First-principles data

## (In, Ta) co-doped monoclinic Hf$_{0.5}$Zr$_{0.5}$O$_2$ (P21/c) with 6.25% In and 6.25% Ta on the cation sites, σ = 0, single SQS configuration, Hf$_{14}$Zr$_{14}$In$_2$Ta$_2$O$_{64}$
r²SCAN+rVV10 results
density: 8.097 g/cm³
effective polar phonon frequency: 343 cm-1

## Ca-Zr co-doped wurtzite GaN with 16.7% Ca and 16.7% Zr on the cation sites, σ = 0, single SQS configuration, Ga$_{32}$Ca$_8$Zr$_8$N$_{48}$
r²SCAN+rVV10 results
density: 5.302 g/cm³
effective polar phonon frequency (perpendicular to c): 490 cm-1
effective polar phonon frequency (along c): 420 cm-1

## wurtzite GaN with Sr on 8.33% of the cation sites and Ti on 8.33% of the cation sites, stress-free, one quasi-random Ga40Sr4Ti4N48 cell
r²SCAN+rVV10 results
density: 5.772 g/cm³
effective polar phonon frequency (perpendicular to c): 512 cm-1
effective polar phonon frequency (along c): 468 cm-1

## wurtzite Al0.67Sc0.33N with Hf on 12.5% of the cation sites and compensating vacancies on 4.17% of the cation sites, stress-free, one quasi-random Al24Sc16Hf6N48 cell
r²SCAN+rVV10 results
density: 4.528 g/cm³
effective polar phonon frequency (perpendicular to c): 591 cm-1
effective polar phonon frequency (along c): 388 cm-1

## solid Zn2(C10H12NO)2(Et)2 (C10H12NO has SMILES CC(C)N=c1cccccc1[O-]), molecular crystal, space group P$\bar{1}$, Z = 1 in the primitive cell
rev-vdW-DF2 results
density: 1.469 g/cm³

## wurtzite Al$_{0.83}$Sc$_{0.17}$N doped with 16.7% Ga on the cation sites, σ = 0, single SQS configuration, Al$_{32}$Sc$_8$Ga$_8$N$_{48}$
r²SCAN+rVV10 results
density: 3.820 g/cm³
effective polar phonon frequency (perpendicular to c): 622 cm-1
effective polar phonon frequency (along c): 544 cm-1

## t-ZrO$_2$ (P42/nmc) with 3.12% N on the anion sites and 1.56% compensating O vacancies (per O site), coherent with the polar phase's (111) plane at -2% biaxial strain, in its own energetically preferred orientation, Zr$_{32}$O$_{61}$N$_2$ simulation cell
r²SCAN+rVV10 results
density: 6.108 g/cm³
effective polar phonon frequency: 212 cm-1

## wurtzite GaN doped with 25% Sc on the cation sites, (0001) film, -2% epitaxial strain, one Ga$_{36}$Sc$_{12}$N$_{48}$ SQS supercell
r²SCAN+rVV10 results
density: 5.491 g/cm³
effective polar phonon frequency (perpendicular to c): 564 cm-1
effective polar phonon frequency (along c): 516 cm-1

## wurtzite AlN doped with 8.33% Cr on the cation sites, σ = 0, single SQS configuration, Al$_{44}$Cr$_4$N$_{48}$
r²SCAN+rVV10 results
density: 3.414 g/cm³

## Mg-Si co-doped wurtzite AlN with 16.7% Mg and 16.7% Si on the cation sites, (0001) film, -1% epitaxial strain, one Al$_{32}$Mg$_8$Si$_8$N$_{48}$ SQS supercell
r²SCAN+rVV10 results
density: 3.274 g/cm³
effective polar phonon frequency (perpendicular to c): 671 cm-1
effective polar phonon frequency (along c): 619 cm-1

## polar Pca2₁ ZrO$_2$ containing Mg on 3.12% of cation sites together with compensating O-site vacancies on 1.56% of O sites, (111) film, -1% epitaxial strain, one Zr$_{31}$MgO$_{63}$ SQS supercell
r²SCAN+rVV10 results
density: 5.971 g/cm³
effective polar phonon frequency: 309 cm-1

## (La, Nb) co-doped monoclinic ZrO$_2$ (P21/c) with 12.5% La and 12.5% Nb on the cation sites, σ = 0, single SQS configuration, Zr$_{24}$La$_4$Nb$_4$O$_{64}$
r²SCAN+rVV10 results
density: 5.995 g/cm³
effective polar phonon frequency: 313 cm-1

## NiSi (Pnma), randomly placed P atoms on Si sites, 3.1 per 100 lattice sites, or 6% of the Si sites
PBEsol results
density: 6.12 g/cm³
volume change from the perfect crystal with as many sites (uncertain by 0.5 points or more): -0.3 %

## tetragonal NbAl$_3$ (I4/mmm), random vacancies on the Al sublattice, D0₂₂-type, defect concentration 8% on the aluminum sublattice, 6.2 per 100 sites overall
PBEsol results
density: 4.48 g/cm³
volume change from the perfect crystal with as many sites (uncertain by 0.5 points or more): -1.2 %

## polar Pca2₁ ZrO$_2$ containing Yb on 18.8% of cation sites together with compensating O-site vacancies on 4.69% of O sites, σ = 0, single SQS configuration, Zr$_{26}$Yb$_6$O$_{61}$
r²SCAN+rVV10 results
remark: the polar phase is strongly distorted
density: 6.616 g/cm³
effective polar phonon frequency: 266 cm-1

## polar Pca2₁ Hf$_{0.5}$Zr$_{0.5}$O$_2$ containing Al on 12.5% of cation sites together with compensating O-site vacancies on 3.12% of O sites, (111) film, 0% epitaxial strain, one Hf$_{14}$Zr$_{14}$Al$_4$O$_{62}$ SQS supercell
r²SCAN+rVV10 results
remark: the polar phase is strongly distorted; a more distorted form of the stress-free polar phase is lower
density: 7.704 g/cm³
effective polar phonon frequency: 245 cm-1

## polar orthorhombic (Pca21) HfO2 with Y on 12.5% of the cation sites, Si on 6.25% of the cation sites and compensating vacancies on 3.12% of the O sites, stress-free, one quasi-random Hf26Y4Si2O62 cell
r²SCAN+rVV10 results
remark: the polar phase is strongly distorted
density: 9.260 g/cm³
effective polar phonon frequency: 262 cm-1

## solid Ti(C17H29)(C7H7) (C17H29 has SMILES CC(C)c1c[c-](C(C)C)c(C(C)C)c1C(C)C, C7H7 has SMILES C1=CC=C[CH-]C=C1), molecular solid, P21/c, 4 f.u. per primitive cell, assumed isostructural with the zirconium analogue
rev-vdW-DF2 results
density: 1.211 g/cm³
lattice constant along the unique axis: 8.413 Å

## Al-doped, O-deficient tetragonal ZrO$_2$ (P42/nmc) with Al on 6.25% of cation sites and compensating vacancies on 1.56% of O sites, coherent with the (111) plane of the polar phase at -2% biaxial strain, in its own most stable orientation, one SQS supercell (Zr$_{30}$Al$_2$O$_{63}$)
r²SCAN+rVV10 results
density: 5.927 g/cm³
effective polar phonon frequency: 209 cm-1

## (Al, Ta) co-doped monoclinic Hf$_{0.5}$Zr$_{0.5}$O$_2$ (P21/c) with 6.25% Al and 6.25% Ta on the cation sites, coherent with the (001) plane of the polar phase at -2% biaxial strain, in its own most stable orientation, one SQS supercell (Hf$_{14}$Zr$_{14}$Al$_2$Ta$_2$O$_{64}$)
r²SCAN+rVV10 results
density: 8.137 g/cm³
effective polar phonon frequency: 360 cm-1

## tetragonal (P42/nmc) HfO2 with Y on 6.25% of the cation sites and Ta on 6.25% of the cation sites, stress-free, one quasi-random Hf28Y2Ta2O64 cell
r²SCAN+rVV10 results
remark: the tetragonal cell is distorted, and is tetragonal only on average
density: 10.211 g/cm³
effective polar phonon frequency: 207 cm-1

## HfCl$_4$ crystal, chain-like P2/c structure with a 2-formula-unit primitive cell
rev-vdW-DF2 results
density: 3.934 g/cm³
lattice constant along the unique axis: 7.348 Å
lowest optical phonon wavenumber at Γ: 41 cm-1

## wurtzite-type ZnO, (0001)-oriented film, +2% biaxial strain
r²SCAN+rVV10 results
density: 5.673 g/cm³
effective polar phonon frequency (perpendicular to c): 392 cm-1
effective polar phonon frequency (along c): 358 cm-1

## polar Pca2₁ HfO$_2$ containing La on 6.25% of cation sites together with compensating O-site vacancies on 1.56% of O sites, (001) film, +2% epitaxial strain, one Hf$_{30}$La$_2$O$_{63}$ SQS supercell
r²SCAN+rVV10 results
density: 9.916 g/cm³
effective polar phonon frequency: 274 cm-1